Computed values

4H-carborundum, calcium substituting for silicon (Ca_Si), at the k site of Si, total magnetic moment 1 μ_B for q = -1 and 0 μ_B for q = -2 by r²SCAN + one-dimensional multiphonon theory with HSE06 coupling (remark: from an extrapolated curve; other routes probably dominate; depends on where the coupling is taken; such values missed their lab check badly, and real capture can be far faster) → direct multiphonon capture cross-section at 300 K (hole capture at charge -2) 7.7e-19 cm²
ruthenium monoaluminide in Pm3̄m, (123)[1̄1̄1] shear loading, all other σ_ij = 0 by RPBE (remark: not checked against measurements; in r2SCAN an instability sets in before the peak) → engineering shear strain at the peak stress 22.9 %
otherwise H-saturated Si(001)(2×1), reaction SiHCl* → Si* + HCl(g) (elimination from an adsorbed fragment; the group's Cl leaves with one of its own H atoms) bridging the two atoms of one dimer (Si and Si), lateral cell area of 2.36 nm² by RPBE//r²SCAN+rVV10 (remark: not checked against measurements) → activation barrier 2.39 eV, reverse barrier (from the adsorbed products) 0.28 eV
monoclinic HfO2 in P21/c, La on Hf's site next to a vacancy of O, charge -2, spin 1/2, on the O site with 3 Hf at a mean 2.08 Å, about C1 symmetry, nucleus: Hf with 6 O at 2.03 to 2.31 Å, 3.24 Å from the atom with the most spin by r²SCAN on HSE06 geometries → net spin on the atom (in its Voronoi cell) 0.012 electrons
gas-phase reaction between MoOF₄ and atomic H yielding MoOF₃ and HF by abstraction by CCSD(T)//ωB97X-D3(BJ) (remark: the same calculation in ωB97M-V missed its lab check on transition metals' reaction enthalpies) → reaction enthalpy at 298 K -139.5 kJ/mol
In-Zn-O in the amorphous phase (In:Zn at. ratio 5:1), O atom (bonded to 3 In; 1.72 Å from the defect) at interstitial H (charge +1; as a hydroxyl; nearest metals In at 2.5 Å, In at 2.7 Å, In at 2.8 Å, In at 2.8 Å and In at 2.9 Å) by r2SCAN (remark: not checked against measurements; a learned potential made the glass; without the cell's charged background, about 0.2 eV higher per unit of positive charge; with the core hole its sign may differ) → initial-state O 1s binding-energy shift (relative to its element's mean in the defect-free film) -0.11 eV, initial-state O 1s binding-energy shift (relative to the same atom without the defect) 0.17 eV
bare ruthenium(0001), reaction HfCl4 → HfCl3* + Cl* at a full inhibitor layer of 1,2,4-triazole (bound by triazole → C2H3N3*; 3.8 per nm²), less one molecule per cell,, 1.57 nm² supercell, gas pressure 10 Pa by transition-state theory on optB88-vdW//r²SCAN+rVV10 (remark: not checked against measurements; an unconfirmed saddle; the inhibitors move aside, over an unknown barrier; with estimated vibrations) → log10 of the net rate per site in s⁻¹, ignoring competing reactions (150 °C) 3.7, log10 of the net rate per site in s⁻¹, ignoring competing reactions (250 °C) 3.2, log10 of the net rate per site in s⁻¹, ignoring competing reactions (350 °C) 2.9
baddeleyite (zirconium(IV) oxide), rhenium substituting for zirconium (Re_Zr), spin state with total moment 2 μB for defect charge -1 and 1 μB for defect charge -2, metastable form of the defect at charge -2 by DD-r²SCAN (remark: one charge is never the lowest (negative U); a lower electronic state was found; the carrier changes its orbital on the way; such barriers missed their lab check, and real ones can be far lower) → classical capture barrier from the configuration-coordinate curves (electron capture at charge -1) 0.07 eV
amorphous InGaZnO4 (cooled at 3 K/ps), Ga atom (neighbours O at 1.78, 1.80 and 1.82 Å; nearest metal Ga at 2.55 Å; 1.87 Å from the defect) at an O vacancy (charge +1; the missing O was bonded to 3 Ga; nearest metals Ga at 1.9 Å, Ga at 1.9 Å, Ga at 2.2 Å, Ga at 2.9 Å and Zn at 3.4 Å) by HSE06 on r²SCAN geometries (remark: a learned potential made the glass; this form is never the stable one in HSE06) → net s spin on the atom (in its PAW sphere) 0.017 electrons, net p spin on the atom (in its PAW sphere) 0.065 electrons, net d spin on the atom (in its PAW sphere) 0.030 electrons
the reaction CH3CC* → CH2CC* + H* on Si-terminated IrSi(011) (axes b < a < c) by rev-vdW-DF2 → C-H distance in the transition state (breaking bond) 1.65 Å, magnitude of the transition state's imaginary frequency (rigid slab) 689 cm-1, net Bader charge on the adsorbate in the transition state -0.87 e, zero-point correction to the forward barrier -0.19 eV
gaseous Te(vinyl)2, name: divinyltellurium by ωB97M-V//ωB97X-D3(BJ) (remark: not checked against measurements; the ion is at best metastable) → adiabatic electron affinity -0.34 eV, anion vertical detachment energy 1.06 eV
intermediate in the aqueous oxidation of the Ge-Ge bond of GeH(OH)2-GeH3 (a cluster model of germanium) by HO2⁻, 3 further explicit waters, etchant at 1 mol/L, multistep oxidation; at this point: adduct by B3LYP-D4/C-PCM → Ge-Ge distance (bond to the leaving group) 2.450 Å
bare copper(111), reaction Si(nBu)(OH)3 → C4H11O3Si* + H* (by O-H scission; Si(nBu)(OH)3 = butyltrihydroxysilane), 0.88 nm² supercell, gas pressure 10 Pa by transition-state theory on rev-vdW-DF2//r²SCAN+rVV10 (remark: this method missed its lab check on sticking probabilities; crowded by its periodic images) → Arrhenius activation energy of the reaction from the adsorbed state (250 °C) 0.81 eV, log10 of the rate constant of the reaction from the adsorbed state in s⁻¹ (250 °C) 4.5, log10 of the reverse rate constant in s⁻¹ (250 °C) 3.7, log10 of the reaction probability per collision (250 °C) -6.2
gas-phase dissociation InMe(nBu)⁺ → InMe⁺ + nBu by ωB97M-V//ωB97X-D3(BJ) (remark: not checked against measurements) → dissociation energy at 0 K 2.83 eV
diamond-cubic Ge in Fd-3m, Se on Ge's site, charge +1, 1 unpaired electron, no free-carrier scattering, 1e20 defects/cm³ by r²SCAN + T-matrix and Boltzmann transport (remark: this method missed its lab check on dopants that give free carriers; leaves out scattering by the defect's spin or reorientation; sensitive to a small gap between the defect's levels) → mean phonon-defect scattering rate (0.5 THz) 0.098 ns⁻¹, mean phonon-defect scattering rate (1 THz) 1.9 ns⁻¹, mean phonon-defect scattering rate (1.5 THz) 17 ns⁻¹, mean phonon-defect scattering rate (2 THz) 68 ns⁻¹, mean phonon-defect scattering rate (3 THz) 29 ns⁻¹, mean phonon-defect scattering rate (4 THz) 43 ns⁻¹
bare Co(0001), C atom (in C4H9S; bonded to 2 H, C and S) of reacted BuSH (split into C4H9S (on Co) and H (on Co)), coverage 1.19 per nm² by PBEsol ΔSCF on r²SCAN+rVV10 geometries (remark: not checked against measurements; other products may be lower) → core-level C 1s binding-energy shift (relative to C bonded to 2 H, C and S in gaseous BuSH, after adding the adsorbate-free surface's work function) -1.58 eV